Task: estimate the HSE06 result for TiMnIrGe in No. 216.
Answer: theoretical smallest valence-to-conduction band separation at the same k-point 2.01 eV, bandgap calculated with spin–orbit coupling (SOC) 1.23 eV and theoretical SOC-corrected minimum direct gap 2.00 eV

Task: estimate the r²SCAN result for Sr5Pt2Ag in No. 140.
Answer: ε2 at 0.5 eV excluding the intraband (Drude) term 50, ε2 at 0.75 eV excluding the intraband (Drude) term 32, ε2 at 1 eV excluding the intraband (Drude) term 28, ε2 at 1.25 eV excluding the intraband (Drude) term 20, ε2 at 1.5 eV excluding the intraband (Drude) term 17 and ε2 at 2 eV excluding the intraband (Drude) term 10

Q: What does r²SCAN give for Pd7AsP2 in No. 139?
A: The phosphorus 3p occupation number per atom is 3.5 and the occupied P 3p band centre relative to EF is -5.61 eV.

Q: What does r²SCAN give for Ta5GaP2 in No. 140?
A: The ⟨q_Bader⟩(Ta) is 0.85 e, the ⟨q_Bader⟩(Ga) is -1.08 e and the ⟨q_Bader⟩(P) is -1.58 e.

Task: estimate the r²SCAN result for Y4FeIn in No. 15.
Answer: cell volume per atom 28 Å^3/atom

Q: What does r²SCAN give for RaLaZnAmO5 in No. 69?
A: The Vzz(Zn) is -6.03 ×10²¹ V/m², the asymmetry parameter of the electric field gradient at Zn is 0.22, the absolute value of the nuclear quadrupole coupling constant of zinc is 17.8 MHz and the highest NQR transition frequency for Zn is 5.29 MHz.

Task: estimate the r²SCAN+rVV10 result for RhAuBi6 in No. 12.
Answer: bandgap calculated with spin–orbit coupling (SOC) 0.00 eV

Task: estimate the r²SCAN result for NaCeP2S6 in No. 2.
Answer: magnetic moment 0.1 μ_B/atom

Task: estimate the r²SCAN result for ZrNi6Ge6 in No. 191.
Answer: absolute value of the nuclear quadrupole coupling constant of nickel 9.62 MHz and highest NQR transition frequency for Ni 5.22 MHz

Q: What does r²SCAN give for HgTiO3 in No. 167?
A: The electron effective mass in the ab plane is 0.36 m₀ and the electron effective mass along the c axis is 1.2 m₀.

Task: estimate the r²SCAN result for Pt9Si2Sb in P4/mmm.
Answer: reflectivity at 450 nm 60 %, reflectivity at 550 nm 62 %, reflectivity at 633 nm 57 % and reflectivity at 650 nm 55 %

Task: estimate the r²SCAN result for Tb4Co3Ga16 in No. 123.
Answer: wavelength of the dip in reflectivity 580 nm and reflectivity at the dip wavelength 57 %

Q: What does HSE06 give for RbMn5Se8 in No. 12?
A: The theoretical band gap is 0.0 eV.

Q: What does r²SCAN give for CeNiSn3 in No. 65?
A: The enthalpy of formation is -0.5 eV atom⁻¹.

Q: What does r²SCAN give for Sc3WRu4 in R-3m (remark: metallic, and in good metals electrons carry most of the heat)?
A: The bulk/shear modulus ratio is 1.98, the compressional wave velocity is 5.83 km/s, the transverse speed of sound is 3.20 km/s, the vm is 3.57 km/s, the Debye temp. is 423 K and the minimum lattice contribution to the thermal conductivity is 1.1 W m-1 K-1.

Q: What does r²SCAN+rVV10 give for KTlS4 in No. 1?
A: The shortest S–S bond length is 2.05 Å, the minimum Tl–S interatomic distance is 3.15 Å and the minimum K–S interatomic distance is 3.25 Å.